{"formula": "RbNaZn3O4", "sg": "Cm", "xc": "LDA", "calculated band gap Eg [eV]": 1.23}